Relaxed structures from a DFT study of C on P's site in InAlP2 (P-4m2)

They can include metastable forms and reference structures, such as a clean host or a free molecule. Learned potentials proposed many of the starting structures, and made any amorphous part.

A periodic cell (Al12CIn12P23, net moment 1 μB), relaxed in DD-RSH-CAM with forces of up to 0.25 eV/Å left:
48
Lattice="-4.0164 -8.0328 -5.6938 4.0164 -8.0328 5.6938 -8.0328 4.0164 5.6938" pbc="T T T"
In -3.935 -7.864 -5.385
C -3.729 -6.641 -3.465
Al -2.11 -9.979 -2.939
Al -5.614 -6.209 -2.807
P -2.657 -7.77 -2.138
P -2.071 -11.997 -1.581
P -5.955 -4.108 -1.605
P -2.016 -3.897 -1.586
P -6.096 -8.123 -1.478
In -0.27 -8.049 -0.162
In -7.985 -4.019 -0.06
In -4.046 -8.056 0.009
In -4.006 -4.001 0
P -0.01 -6.091 1.5
P -4.004 -6.029 1.548
P -0.075 -2.1 1.487
P -7.995 -1.978 1.483
P -3.977 -10.054 1.578
P 0.067 -10.003 1.588
P -8.063 -5.986 1.562
P -4.002 -2.013 1.566
Al -10.06 -1.702 2.626
Al -1.988 -6.052 2.84
Al -6.03 -5.987 2.822
Al -6.022 -1.993 2.833
Al -6.01 -10.066 2.861
Al -1.958 -10.094 2.867
Al 1.999 -6.025 2.853
Al -2.007 -2.067 2.889
P -1.931 -8.058 4.132
P -5.961 -8.023 4.121
P -6.123 -3.999 4.138
P -6.03 0.011 4.122
P -6.062 -12.031 4.211
P -2.012 -4.073 4.178
P 2.127 -7.932 4.269
In -8.027 -7.772 5.522
In -8.049 -0.06 5.637
In -3.928 -7.975 5.683
In 0.053 -7.998 5.743
In -4.07 -3.99 5.683
In -4.077 0.01 5.733
In -0.003 -4.07 5.764
P -3.934 -5.977 7.254
P -4.024 -2.003 7.271
P 0.213 -6.038 7.351
Al -1.901 -5.988 8.566
Al -5.909 -5.885 8.599

A periodic cell (Al12CIn12P23, charge +2, net moment 1 μB), relaxed in DD-RSH-CAM with forces of up to 0.17 eV/Å left:
48
Lattice="-4.0164 -8.0328 -5.6938 4.0164 -8.0328 5.6938 -8.0328 4.0164 5.6938" pbc="T T T"
C -4.037 -7.072 -3.703
P -4.068 -8.911 -3.61
Al -2.244 -6.321 -2.99
Al -5.797 -6.283 -2.921
Al -1.965 -9.848 -2.78
P -2.173 -4.152 -1.781
P -5.927 -4.157 -1.689
P -2.119 -11.981 -1.645
P -6.145 -8.014 -1.346
P -1.942 -7.995 -1.344
In -7.92 -4.046 -0.094
In -4.025 -12.063 0.046
In -4.025 -4.024 -0.022
In -4.043 -8.044 0.074
P -8.129 -2.094 1.525
P -4.041 -2.005 1.517
P -3.991 -10.06 1.577
P 0.035 -10.054 1.597
P -8.055 -5.952 1.579
P -4.03 -6.004 1.557
P -0.014 -5.918 1.592
Al -6.006 -10.055 2.808
Al -6.021 -5.994 2.839
Al -6.07 -2.045 2.787
Al -2.004 -10.096 2.872
Al -2.056 -6.012 2.862
Al -2.142 -1.87 2.952
P -5.955 -12.059 4.093
P -2.011 -8.055 4.115
P -5.954 -8.046 4.105
P 1.951 -8.031 4.083
P -6.019 -4.003 4.146
P -1.94 -3.968 4.09
P -5.987 -0.006 4.086
In -8.135 -0.442 5.252
In -8.023 -11.742 5.443
In -8.052 -7.611 5.355
In -3.967 -4.003 5.632
In -3.984 -8.086 5.723
In -0.032 -8.02 5.687
In -7.936 -3.972 5.794
In -4.136 0.022 5.832
P -3.947 -6.021 7.184
P 0.126 -6.055 7.26
P -4.013 -2.047 7.25
Al -5.926 -6.061 8.492
Al -1.95 -6.032 8.48
Al -6.001 -1.985 8.504
